First-principles data

When the 193Ir Mössbauer spectrum of NaCa3IrO6 in R-3c is calculated with r²SCAN, the δ(Ir) relative to metallic Ir is 0.13 mm/s.
When the 193Ir Mössbauer spectrum of Rh9Ir2Pd in P4/mmm is calculated with r²SCAN, the δ(Ir) relative to metallic Ir is 0.74 mm/s.
When the 193Ir Mössbauer spectrum of SrIrPdGe2 in P4/nmm is calculated with r²SCAN, the δ(Ir) relative to metallic Ir is 0.71 mm/s.
When the 193Ir Mössbauer spectrum of ZrIr2Si2 in I4/mmm is calculated with r²SCAN, the δ(Ir) relative to metallic Ir is -0.12 mm/s.
When the 193Ir Mössbauer spectrum of CsK2IrO4 in I4/mmm is calculated with r²SCAN, the δ(Ir) relative to metallic Ir is 2.91 mm/s.
When the 193Ir Mössbauer spectrum of VRu3Ir in P21/m is calculated with r²SCAN, the δ(Ir) relative to metallic Ir is 1.31 mm/s.
When the 193Ir Mössbauer spectrum of Mg3Ir2Al in Fd-3m is calculated with r²SCAN, the δ(Ir) relative to metallic Ir is 0.39 mm/s.
When the 193Ir Mössbauer spectrum of IrCu7Zn3 in Cm is calculated with r²SCAN, the δ(Ir) relative to metallic Ir is 0.02 mm/s.
We ran r2SCAN+rVV10 on the 193Ir Mössbauer spectrum of PtIr2(NH3)10Cl10 in C2/m and found that its δ(Ir) relative to metallic Ir is -1.47 mm/s.
When the 193Ir Mössbauer spectrum of Rh7IrPt4 in P-3m1 is calculated with r²SCAN, the δ(Ir) relative to metallic Ir is 0.44 mm/s.
When the 193Ir Mössbauer spectrum of Sc3IrAg in Cmcm is calculated with r²SCAN, the δ(Ir) relative to metallic Ir is 1.92 mm/s.
We ran r2SCAN+rVV10 on the 193Ir Mössbauer spectrum of Cs2KIrCl6 in Fm-3m and found that its δ(Ir) relative to metallic Ir is -2.03 mm/s and its Ir quadrupole splitting is 0.00 mm/s.
When the 193Ir Mössbauer spectrum of Ba3Ir2H12 in P-3m1 is calculated with r²SCAN, the δ(Ir) relative to metallic Ir is 0.47 mm/s.
We ran r²SCAN on the 193Ir Mössbauer spectrum of Nb2IrGa in Pmmm and found that its δ(Ir) relative to metallic Ir is 0.79 mm/s.
We ran r²SCAN on the 193Ir Mössbauer spectrum of Ba3EuIr2O9 in C2/c and found that its δ(Ir) relative to metallic Ir is -0.28 mm/s.
We ran r²SCAN on the 193Ir Mössbauer spectrum of Sc3IrZn2 in Cmmm and found that its δ(Ir) relative to metallic Ir is 1.75 mm/s.